DFT results

HSE06+D3 gives orthophosphoric acid (H₃PO₄) [Cm] an electron band mass of 0.52 m_e. mTASK gives Cu2CdSiS2Se2 [C2] an electron band mass of 0.22 m_e. TASK gives a sheet of ordered W₀.₅Mo₀.₅O₃ an electron band mass of 0.58 m_e. r2SCAN meta-GGA predicts that B7N2P3As2 [R3m] (remark: doubtful: the gap is so narrow that the bands may be inverted) has an electron band mass of 0.31 m_e. HSE06 hybrid DFT gives B2 strontia (under 5 GPa pressure) an electron band mass of 0.48 m_e. Experimentally, SrO (Fm-3m) at ambient pressure has an electron mass of 0.77 m_e (polaron, Hall mobility). GGA-PBEsol predicts that KAu₂P [I4̄2d] (under biaxial strain of +1.5% in the (001) plane) has an electron band mass of 0.13 m_e. HSE06 hybrid DFT predicts that PbCd₄S₃Se₂ [Imm2] has an electron band mass of 0.23 m_e. HSE06+D3 gives CClN [I4mm] (under 4.5 GPa pressure) (remark: doubtful: two programs disagree under rVV10) an electron band mass of 1.03 m_e. GGA-PBEsol gives chalcopyrite copper aluminum sulfide (under biaxial strain of -1% in the (001) plane) an electron band mass of 0.21 m_e. As measured, unstrained CuAlS2 (I-42d) has an electron mass of 0.12 m_e (single crystal, exciton reflectivity analysis). rVV10 predicts that carbon diselenide (CSe₂) [P4₂/mnm] (remark: doubtful) has an electron band mass of 0.82 m_e. r2SCAN+D3(BJ) gives zinc aluminum sulfide (ZnAl₂S₄) [P3̄m1] an electron band mass of 0.59 m_e. GGA-PBEsol gives Ba₂SnTe₃ [P3̄m1] an electron band mass of 0.24 m_e. GGA-PBEsol gives AuInS₂ [P4₂/m] (+1% biaxial strain in (001), no Poisson relaxation) (remark: doubtful: it relaxed to a cell whose proportions differ from the given one's by over 8%) an electron band mass of 0.92 m_e. r2SCAN meta-GGA gives MgCdZnHgTe₄ [Pmm2] (under uniaxial strain of +2% in the [010] direction) an electron band mass of 0.10 m_e. r2SCAN+rVV10 gives ScSbTe₃ [Cmc2₁] an electron band mass of 0.30 m_e. GAM predicts that MgBi₂O₄ [C2/m] (under 6 GPa pressure) has an electron band mass of 0.75 m_e.